Calculated properties

DFT (r2SCAN) gives Cl substituting for Al at the coincidence interface of Al3Sc(111) with Ti-terminated TiN(111) (solute coverage 1 atom per 0.87 nm², 1:4 coincidence cell, 0° rotation, TiN strained -3.4% and -3.4%) (remark: not checked against measurements; an idealized interface, with no sites tried inside the TiN) a segregation energy at the most stable site, relative to a substitutional site in bulk Al3Sc (negative = favorable segregation) of -0.53 eV.
HSE06 ΔSCF on r2SCAN geometries gives an O atom (of a hydroxyl; neighbours Ga at 1.92 Å (which has 4 O), Ga at 2.06 Å (5 O); H at 0.981 Å; 0.98 Å from the defect) at interstitial H (charge -1; as a hydroxyl; nearest metals Ga at 2.4 Å, Ga at 2.5 Å, Ga at 2.5 Å, Ga at 2.6 Å and Ga at 2.9 Å) in non-crystalline Ga2O3 (remark: a learned potential made the glass; metals trap two of the electrons, and in HSE06 such forms are almost never as stable as charge +1; without the cell's charged background, about 0.2 eV higher per unit of positive charge) an O 1s core-level shift (CLS) from the mean O binding energy in the pristine film of 1.25 eV.
r2SCAN+rVV10 gives H2 adsorbed on Cu2O(100) with 5.6 bridging OH per nm² (a model of copper's native oxide), carrying the product of O-H* + RuO4 → O-RuO3(OH)* (lateral cell area: 1.43 nm²) (remark: the precursor's own reaction is doubtful) a supercell dipole moment change due to adsorption, positive when the positive end points to the vacuum of 0.00 e Å, a ZPE correction to the adsorption energy of 0.06 eV and an entropy change upon adsorption within the harmonic approximation, T = 250 °C, p = 1 bar of -77 J/(mol K).
rev-vdW-DF2 gives IrO2 adsorbed on Ir(111) a ΔZPVE on adsorption of 0.04 eV, a total net Bader charge summed over the adsorbate atoms of -0.38 e, a Δφ on adsorption at 1.03 nm² per adsorbate of 0.24 eV and a highest harmonic wavenumber of the adsorbate of 911 1/cm.
rev-vdW-DF2//r2SCAN+rVV10 gives the reaction HfCl4 → HfCl3* + Cl* at a full inhibitor layer of C6H6 (bound by C6H6 → C6H6*; 2.5 per nm²), less one molecule per cell, on bare Ru(0001) (1.57 nm² cell) (remark: not checked against measurements; the inhibitors move aside, over an unknown barrier) a final-state energy with products adsorbed, relative to reactants at infinite separation of -1.94 eV.
r2SCAN+rVV10//rev-vdW-DF2 predicts that an overlayer of CN on Si-terminated HfSi(210) (b < c < a setting) (simulation cell of 1.07 nm² in the surface plane) (remark: not checked against measurements) has an adlayer energy of formation normalized per adsorbate, 0.9 adsorbates per nm², reference gases CH4, NH3 and H2 of 2.16 eV, an adlayer energy of formation normalized per adsorbate, 1.9 adsorbates per nm², reference gases CH4, NH3 and H2 of 2.28 eV, an adlayer energy of formation normalized per adsorbate, 3.7 adsorbates per nm², reference gases CH4, NH3 and H2 of 2.34 eV, an adlayer energy of formation normalized per adsorbate, 5.6 adsorbates per nm², reference gases CH4, NH3 and H2 of 2.47 eV and an adlayer energy of formation normalized per adsorbate, 13.1 adsorbates per nm², reference gases CH4, NH3 and H2 of 3.59 eV.
r2SCAN+rVV10 on rev-vdW-DF2 geometries predicts that an ordered monolayer of the carboxylic acid C7HF5O2 (R-COOH → RCOO* + ½ H2, R = pentafluorophenyl) on bare Cu(111) (2.6 molecules per nm², 1 per cell) (remark: this kind of calculation missed its lab check; such changes were mostly too negative) has a ΔWF upon coating of 0.17 eV.
transition-state theory on rev-vdW-DF2//r2SCAN+rVV10 gives the reaction Mo(CO)6 → Mo(CO)5* + CO* at a full inhibitor layer of butyltrihydroxysilane (bound by Si(nBu)(OH)3 → SiC4H11O3* + ½ H2; 5.4 per nm²) on clean W(110) (in-plane cell area 1.48 nm², pressure of the gas 10 Pa) (remark: not checked against measurements; a structure isn't fully relaxed; from a constrained structure, not a true saddle; the final products' energy is unknown; the inhibitors move aside, over an unknown barrier; with estimated vibrations) a log10(r_net / s⁻¹) per site at 150 °C, competing reactions neglected of -98.1, a log10(r_net / s⁻¹) per site at 250 °C, competing reactions neglected of -79.8 and a log10(r_net / s⁻¹) per site at 350 °C, competing reactions neglected of -67.4.
RPBE on rescaled rev-vdW-DF2 geometries predicts that substitutional Nb at the Si site 4.4 Å below the Co/Si-terminated CoSi(100) surface (remark: the same calculation in rev-vdW-DF2 missed its lab check on pure metals; the clean slab may be magnetic) has a Nb-for-Si substitution energy vs. solid niobium and silicon of 1.35 eV.
hybrid DFT (HSE06) predicts that F occupying one O lattice site in an orthorhombic-phase Hf0.5Zr0.5O2 stack with W(001) contacts on both sides (distance to the outermost electrode plane 2.1 Å, interface 1, neighbours: 2 Hf, 1 W, sheet density 7.5×10¹³ cm⁻²) (remark: one site in one model; not checked against measurements) has a defect formation energy for electrons exchanged with the electrode Fermi level, with respect to F2 and O2 molecules of 0.53 eV.
hybrid DFT (HSE06) predicts that zinc at the gallium position in wurtzite GaN (P6_3mc, hexagonal) (charge 0, spin 1/2, about Cs symmetry, nucleus: Ga with 4 N at 1.93 to 1.96 Å, 4.62 Å from the atom with the most spin, mean of 2 alike) (remark: the isotropic part lacks core polarization) has an A_iso(⁶⁹Ga) of -19.4 MHz and an axial hyperfine coupling constant b of ⁶⁹Ga (with A∥ = a + 2b) of 1.20 MHz.
r2SCAN-D4//ωB97X-D3(BJ) predicts that the gas-phase dissociation HfCl4(thf) → HfCl3(thf) + Cl (thf: tetrahydrofuran) (remark: not checked against measurements) has a bond dissociation energy at 0 K of 5.16 eV.
rev-vdW-DF2 with HSE06 band edges gives a fluorine interstitial in cassiterite (SnO2) (μi = μi(pure element) for every species) (remark: a lower state may be missing; the guest may have taken a host atom's site; not checked against measurements) a formation energy (EF = Eg/2) of 0.55 eV and a preferred defect charge q with the electron chemical potential at mid-gap of 1 e.
TASK predicts that LuOs2 (P63/mmc) (remark: not checked against measurements) has an AFS (sum of spin-up and spin-down) of 28.4 Å⁻², a ⟨vF⟩ of 3.75 ×10⁵ m/s and a g(EF), electronic density of states per atom at the Fermi level of 0.943 states/(eV atom).
r2SCAN+rVV10 predicts that CoCp(CO)2 adsorbed on fluorinated monoclinic HfO2(001), with 7.6 bridging F per nm² (coverage 0.95 per nm², intact) (remark: not checked against measurements; one of several forms of this termination; the surface is metastable, as it has a lower form) has an energy of adsorption, negative when adsorption is favorable of -1.08 eV.
PBE0-D3(BJ)//ωB97X-D3(BJ) predicts that the dissociation of an isolated WH4 molecule into WH3 and H⁻ upon capture of a free electron (remark: not checked against measurements) has a 0 K thermochemical threshold energy of 2.24 eV.